Calculated properties

ZnO, complex of Mg substituting for Zn and a vacant Zn site, charge -1, spin 1/2, about Cs symmetry, nucleus: Zn with 4 O at 1.96 to 1.98 Å, 3.55 Å from the atom with the most spin by DD-PBE0 on HSE06 geometries => quadrupole coupling eQVzz/h of ⁶⁷Zn -1.99 MHz, net spin on the atom (in its Voronoi cell) -0.001 electrons